Simulation summary

[PBEsol] Ga₄AlPAs₄ in No. 160, -0.75% biaxial strain parallel to (0001): strain energy Es = 1.313 meV per atom, average in-plane normal stress (+ tensile, − compressive) = -1.280 GPa
[HSE06] In2Al5As4Bi3 in R3m, -0.8% uniaxial strain along [1-100]: strain energy Es = 0.268 meV per atom, applied uniaxial stress (σ > 0 for tension) = -0.626 GPa
[PET-OMAD-S (machine-learned potential)] NaSr₂LaSe₄ in No. 10, -0.5% biaxial strain parallel to (001): strain energy Es = 0.260 meV per atom, average in-plane normal stress (+ tensile, − compressive) = -0.297 GPa
[rigid-ion Morse (force field)] GdCuO₂ in No. 194, -2% biaxial strain parallel to (0001) (remark: doubtful: it relaxed to a cell whose proportions differ from the given one's by over 8%): strain energy Es = 6.206 meV per atom, average in-plane normal stress (+ tensile, − compressive) = -3.248 GPa